DFT results

[RPBE] Ga4As3Bi (space group Pmm2): density of states within about 0.2 eV of the Fermi level = 0.011 states/eV per atom
[SCAN] cubic CHf4N3 (space group Pm-3m): formation energy = -1.80 eV per atom